At the GGA-PBE level, Si incorporated on the Ge sublattice in MnP-type PdGe (12.5% Si-doped) shows a unit cell dimension a of 5.816 Å, a unit-cell parameter b of 3.576 Å, a lattice parameter c of 6.311 Å, an average distance from the impurity site to the 8 nearest atoms of 2.633 Å and a relative change in mean atomic volume of -1.095 %.
At the GGA-PBEsol level, Al substituting for Si (next to 3 Ge, 2 Si and 5 W) in W3GeSi5 in Fmm2 (1 in 15) shows a unit cell dimension a of 4.556 Å, a unit-cell parameter b of 13.67 Å, a lattice parameter c of 7.912 Å, an average distance from the impurity site to the 10 nearest atoms of 2.651 Å and a relative change in mean atomic volume of 0.555 %.
At the r²SCAN level, Sb incorporated on the Ge sublattice (site 1 of 4) in PbSi₄CGe₄ in No. 44 (5% Sb-doped) shows a unit cell dimension a of 3.684 Å, a unit-cell parameter b of 3.935 Å, a lattice parameter c of 28.99 Å, an average distance from the impurity site to the 2 nearest atoms of 2.562 Å and a relative change in mean atomic volume of 2.048 %.
At the GGA-PBE level, reidite (ZrSiO₄) in No. 88 shows a unit cell dimension a of 4.770 Å, a lattice parameter c of 10.63 Å, a mass density of 5.036 g/cm³, a ⟨d_NN⟩ of 1.747 Å and a shortest interatomic distance d_min of 1.666 Å. Experimentally, it has a = 4.712 Å (scheelite) and a density of 5.19 g/cm³ (scheelite type).
At the GGA-PBEsol level, In4Ga3P6As in Cm shows a unit cell dimension a of 17.64 Å, a unit-cell parameter b of 4.033 Å, a lattice parameter c of 9.903 Å and a lattice parameter β (conventional cell) of 111.9 deg.
At the r²SCAN level, N substituting for O in WO3 in Pm-3m (1 in 24) shows a unit cell dimension a of 3.815 Å, an average distance from the impurity site to the 2 nearest atoms of 1.928 Å and a relative change in mean atomic volume of 0.602 %.
According to r²SCAN, Se incorporated on the N sublattice (site 4 of 4) in ordered Sc₀.₅In₀.₅N in No. 10 (8.33% Se-doped) has a unit cell dimension a of 5.730 Å, a unit-cell parameter b of 3.310 Å, a lattice parameter c of 8.131 Å, an average distance from the impurity site to the 6 nearest atoms of 2.546 Å and a relative change in mean atomic volume of 6.308 %.
According to GGA-PBEsol, C incorporated on the N sublattice (site 3 of 3) in ordered Hf₀.₆Zr₀.₄N in No. 71 (20% C-doped) has a unit cell dimension a of 3.213 Å, a unit-cell parameter b of 4.538 Å, a lattice parameter c of 16.06 Å, an average distance from the impurity site to the 6 nearest atoms of 2.268 Å and a relative change in mean atomic volume of 1.648 %.
At the r²SCAN level, Te incorporated on the P sublattice in Ga₃Sb₂P in No. 44 (11.1% Te-doped) shows a unit cell dimension a of 4.234 Å, a unit-cell parameter b of 12.55 Å, a lattice parameter c of 5.904 Å, an average distance from the impurity site to the 4 nearest atoms of 2.711 Å and a relative change in mean atomic volume of 1.857 %.
At the GGA-PBE level, Se incorporated on the Br sublattice in K₂PtBr₄ in No. 123 ((001) biaxial strain ε_∥ = +2.4% (ordered-cell indexing), 25% Se) shows a unit cell dimension a of 7.679 Å, a lattice parameter c of 4.148 Å, an average distance from the dopant atom to the nearest neighboring atom of 2.358 Å and a relative change in mean atomic volume of -5.757 %.
According to GGA-PBE, D019 Mg₀.₇₅Cd₀.₂₅ has a unit cell dimension a of 6.299 Å, a lattice parameter c of 5.096 Å, a mass density of 3.514 g/cm³, a ⟨d_NN⟩ of 3.124 Å and a shortest interatomic distance d_min of 3.124 Å. Measurements on it find a = 6.273, c = 5.08 Å (hexagonal).
According to DFT-LDA, PbSnSb₂ in No. 187 has a unit cell dimension a of 5.148 Å, a lattice parameter c of 6.076 Å, a mass density of 6.782 g/cm³, a ⟨d_NN⟩ of 2.972 Å and a shortest interatomic distance d_min of 2.972 Å.
According to GGA-PBE, CaCd₂As₂ in No. 164 has a unit cell dimension a of 4.452 Å and a lattice parameter c of 7.228 Å. Experimentally, it has a = 4.391, c = 7.184 Å (CaAl2Si2 type, X-ray diffraction).
According to GGA-PBEsol, Ti₂Mo₂CN₃ in No. 44 has a unit cell dimension a of 2.867 Å, a unit-cell parameter b of 11.02 Å, a lattice parameter c of 4.967 Å, a mass density of 7.229 g/cm³, a ⟨d_NN⟩ of 2.121 Å and a shortest interatomic distance d_min of 2.106 Å.
At the DFT-LDA level, Sb incorporated on the S sublattice (site 3 of 8) in ordered Hg₀.₅Zn₀.₅S in No. 156 (12.5% Sb-doped) shows a unit cell dimension a of 3.927 Å, a lattice parameter c of 26.83 Å, an average distance from the impurity site to the 4 nearest atoms of 2.618 Å and a relative change in mean atomic volume of 3.718 %.
At the GGA-PBE level, Ru2GaP in P21 shows a unit cell dimension a of 4.780 Å, a unit-cell parameter b of 4.824 Å, a lattice parameter c of 4.864 Å, a mass density of 8.996 g/cm³, a ⟨d_NN⟩ of 2.357 Å and a lattice parameter β (conventional cell) of 94.58 deg.